compound & system & functional & remark & ⁷¹Ga quadrupole coupling constant (C_Q) [MHz] \\
\hline
a-InGaZnO4 at a low density of 4.75 g/cm³ & Ga atom (bonded to 4 O; 3.65 Å from the defect) at an O vacancy (charge +2; the missing O was bonded to 1 In and 2 Ga; nearest metals In at 2.0 Å, Ga at 2.7 Å, Ga at 3.0 Å, Ga at 3.2 Å and Ga at 3.7 Å) & LAK on r2SCAN geometries & such values missed their lab check; a learned potential made the glass; includes a lasting rearrangement of the glass & -17.5 \\